Simulation summary

| Crystal | Symmetry | System | Method | sub-direct-gap refractive index n(589 nm) | Optical birefringence at λ = 589 nm (provided ħω is below the direct bandgap) |
|---|---|---|---|---|---|
| Sr3Ca5Hf4O16 | C2 | gap: G0W0, wavelength: 589, thickness: 500 | r2SCAN with independent particles and G0W0's gap, at 589 nm | 1.82 | 0.011 |